Simulation summary

crystal	theory	remark	breaking Cu-C bond distance at the TS [angstrom]	C-H separation at the saddle point for the nascent bond [angstrom]	imaginary frequency of the transition state (magnitude, rigid slab) [cm-1]	total net Bader charge of the adsorbed species in the TS geometry [e]	ZPVE correction to the forward barrier height [eV]
reaction Cu(Cp)* + H* → Cu* + CpH* on Al-terminated θ-CuAl2(001)	rev-vdW-DF2	the saddle is only one stage's, and another may be higher; DFT didn't follow the whole path	2.10	1.42	1014	-1.54	-0.07